Nb$_2$WMoCo$_8$ intermetallic in #156 was studied in PBEsol+DMFT, where its maximum long-time d-shell magnetic moment in the paramagnetic phase equals 0.321 μB, its maximum instantaneous local moment of a d shell equals 1.781 μB and its mass enhancement m*/m equals 1.413. In the lab, BaWO4 (I41/a) shows a formation enthalpy of -402 kcal/mol (298 K). Within PBEsol, scheelite-type barium tungstate in #88 (C2/c starting geometry) (remark: doubtful: a label or description may not fit the structure that was computed) is found to have a formation enthalpy of -2.70 eV/atom. Within r2SCAN, FeAg8 in I4/mmm is found to have a net magnetic moment μ of 0.34 μ_B/atom. Within r2SCAN, Ba$_2$CoAl intermetallic in #160 is found to have a Debye temperature from elastic constants of 95.18 K. BeCu$_4$S$_5$ (beryllium copper sulfide) in #160 ((11-20)-plane biaxial strain: -0.5%) was studied in MACE-MPA-0 (machine-learned potential), where its strain energy equals 0.336 meV per atom and its ⟨σ$_∥$⟩ (tension positive) equals -0.625 GPa. Mg$_4$Sn$_2$S$_3$Te$_3$ in #156 was studied in PBEsol, where its formation enthalpy equals -0.82 eV/atom. Within MS1, MgNbCo$_2$ intermetallic in #225 is found to have a net magnetic moment μ of 0.28 μ_B/atom. Within PBEsol, Al2S3 in I41md is found to have a stiffness matrix element C13 of 12.52 GPa, a stiffness matrix element C33 of 53.03 GPa, a stiffness matrix element C44 of 20.78 GPa, a polycrystalline Poisson's ratio ν (Hill average) of 0.245, a v$_L$ (polycrystal) of 5.152 km/s and an aggregate shear-wave velocity V$_S$ of 2.993 km/s. Within PBEsol+DMFT, Fe$_4$Ni$_5$ intermetallic in #87 (at 10 GPa) is found to have a maximum long-time d-shell magnetic moment in the paramagnetic phase of 1.742 μB and a maximum instantaneous local moment of a d shell of 2.324 μB. Within PBEsol, Th$_2$NiSnN$_2$As$_2$ in #115 is found to have a N(E) within ~0.2 eV of E$_F$ of 0.180 states/eV per atom. Co$_2$In$_2$SnSb (cobalt indium tin antimonide) in #160 was studied in MACE-MPA-0 (machine-learned potential) (remark: without LO-TO splitting), where its ω$_{max}$(Γ) equals 192 cm⁻¹. Within DD-RSH-CAM, MgZn$_5$Se$_2$Te$_4$ in #156 ((0001)-plane biaxial strain: +2.4%) is found to have a calculated energy gap of 1.96 eV. As measured, CrB2 (P6/mmm) has a formation enthalpy of -30 kcal/mol, or -0.434 eV/atom (298 K). Within PET-OMat-S (machine-learned potential), AlB2-type chromium diboride is found to have a formation enthalpy of -0.34 eV/atom. C$_{22}$H$_{25}$Br$_2$NO$_2$S$_2$Si in #2 was studied in rVV10, where its formation enthalpy equals -0.17 eV/atom. W$_2$TiMoTe$_8$ (tungsten titanium molybdenum telluride) in #156 (-0.8% strain applied along the [1-100] axis) was studied in r2SCAN+rVV10, where its average transverse strain equals 0.194 %. Hg$_2$SeTe in #156 (at the lattice parameters of Cd$_2$SeTe) was studied in r2SCAN50, where its calculated minimum direct band gap equals 1.595 eV. Fe$_5$Ge$_2$ (iron germanide) in #72 ((001)-plane biaxial strain: -2%) was studied in r2SCAN (remark: doubtful: it relaxed to a cell whose proportions differ from the given one's by over 8%), where its net magnetic moment μ equals 1.82 μ_B/atom. Co$_2$Ga$_2$Ge (cobalt gallium germanide) in #164 ((0001)-plane biaxial strain: +2%) was studied in r2SCAN+rVV10, where its N(E) within ~0.2 eV of E$_F$ equals 0.685 states/eV per atom. WAs2 in C2/m (+2.4% biaxial strain in the (100) plane) was studied in PBEsol, where its N(E) within ~0.2 eV of E$_F$ equals 0.367 states/eV per atom, its strain energy equals 16.03 meV per atom and its ⟨σ$_∥$⟩ (tension positive) equals 6.357 GPa. Within MACE-MPA-0 (machine-learned potential), Hf$_5$In intermetallic in #65 is found to have a formation enthalpy of -0.09 eV/atom. Within HSE06, HfZrPd$_{12}$In$_2$ intermetallic in #139 is found to have a N(E) within ~0.4 eV of E$_F$ of 0.197 states/eV per atom. Within LDA, C$_{14}$H$_{12}$N$_2$Se$_4$ in #2 (at 2 GPa) is found to have a hole conductivity effective mass (directional harmonic mean) of 2.354 m_0. Within PBEsol, TiMoIr₂Co₄ in #65 is found to have a cell volume per atom of 12.1 Å3/atom. SnMoS$_2$Se$_2$ in #6 (at 4 GPa) was studied in rVV10, where its N(E) within ~0.2 eV of E$_F$ equals 0.390 states/eV per atom.